Simulation summary

PET-OMat-S (machine-learned potential) predicts that TiTaCo2Si2 [Amm2] (-3.6% biaxial strain in the (010) plane) has a total energy per atom referenced to zero strain of 7.357 meV/atom and a mean in-plane stress σ$_∥$ (positive = tensile) of -2.321 GPa.
r2SCAN predicts that tetragonal perovskite strontium hafnate (-1.5% (110) biaxial strain) has a total energy per atom referenced to zero strain of 7.975 meV/atom and a mean in-plane stress σ$_∥$ (positive = tensile) of -6.392 GPa.